monoclinic LiSbS in P21/m, (100) slab, 8.8 Å thick layer
functional: PET-OMAD-S (machine-learned potential)
surface energy γ: 0.28 J m⁻²

orthorhombic Y6Rh5Cu in Cmmm, (010) slab, 21.5 Å thick layer
functional: r²SCAN+SOC
remark: doubtful: it includes the strain energy of another functional's geometry
surface energy γ: 1.32 J m⁻²

rhombohedral Y2SiSe in R-3m, (10-10) slab, 7.0 Å thick layer
functional: PET-OMat-S (machine-learned potential)
surface energy γ: 1.31 J m⁻²

delafossite YbAgO2, neutral H interstitial (H_i), 28 atoms per supercell, pure elements as reference
functional: rMS-RPBEl
remark: doubtful: it includes the strain energy of another functional's geometry
defect formation energy: 2.09 eV

rhombohedral barium bismuth oxide
functional: r²SCAN+SOC
computed E_gap (HOMO-LUMO): 0.343 eV

hexagonal ordered Sr0.5Ca0.5Pd2In in P-6m2
functional: DFT-PBEsol
N(E) within ~0.4 eV of E_F: 0.461 states/eV per atom

rhombohedral ordered In0.5Ga0.5O in R-3m, (11-20) slab, 4.5 Å thick layer
functional: DFT-HSE06
remark: doubtful: it includes the strain energy of another functional's geometry
surface energy γ: 1.27 J m⁻²

trigonal Pt2AuTe3 in P-3m1
functional: SOGGA
N(E) within ~0.4 eV of E_F: 0.413 states/eV per atom